Calculated properties

[TASK] N on O's site near the interface of Al2O3 on Al0.25Ga0.75N(0001), 4.5 Å into the amorphous Al2O3 from interface 2, the N face, (000-1), of Al0.25Ga0.75N against Al2O3, at a site bonded to 3 Al (remark: one site in one model; shallow levels aren't counted): thermodynamically stable charge state for EF at the Al0.25Ga0.75N valence band maximum = 1 e, stable charge state at the CBM of Al0.25Ga0.75N = -1 e